Formula & Space group & Method & Atomic volume [Å³ per atom] \\
\hline
CsI₂Tl & R3m & MACE-MPA-0 (machine-learned potential) & 52.3 \\
ordered Mg$_{0.25}$Cd$_{0.25}$Zn$_{0.5}$Te & Amm2 & DFT (r2SCAN) & 33.1 \\